Computed values

HSE06 predicts that tetragonal Cs2TaOBr5 [I4mm] (1.5 GPa) has a calculated smallest direct gap of 3.040 eV.

HSE06 gives TiHf2VO8 [C222] (-1% biaxial strain in the (100) plane) (remark: doubtful: the cells may be in different spin or electronic states, so their differences needn't come from the stated change) a calculated band gap of 1.80 eV.

optB88-vdW predicts that monoclinic Sn4Se3S [C2] (remark: doubtful: it includes the strain energy of another functional's geometry) has a formation energy per atom of -0.35 eV/atom.

PBEsol+D3(BJ) gives orthorhombic Ge2N2O [Imm2] (+2% (100) biaxial strain) a hole eff. mass (directional harmonic avg.) of 1.303 m0.